Formula	Space group	Theory	Remark	ρ0 per at.% excess Zr (dilute limit, Al vacancies) [micro-ohm cm]
Al3Zr	Pm-3m	RPBE + defect scattering theory	not checked against measurements; this defect holds the excess only below a site fraction of about 8e-04 at 400 °C	19.9